a collision-limit estimate on ωB97M-V//PBE0-D3(BJ) gives the gas-phase reaction LaCp2(OiPr) → LaCp2 + OiPr (remark: not checked against measurements) a common logarithm of an upper bound on the high-pressure-limit rate constant in s⁻¹ at 200 °C of -34.5, a common logarithm of an upper bound on the high-pressure-limit rate constant in s⁻¹ at 300 °C of -25.1 and a common logarithm of an upper bound on the high-pressure-limit rate constant in s⁻¹ at 400 °C of -18.5.
a collision-limit estimate on CCSD(T)//PBE0-D3(BJ) predicts that the gas-phase reaction Al(allyl)3 → Al(allyl)2 + allyl (remark: not checked against measurements; the program warned about an electronic state) has a common logarithm of an upper bound on the high-pressure-limit rate constant in s⁻¹ at 400 °C of -1.2.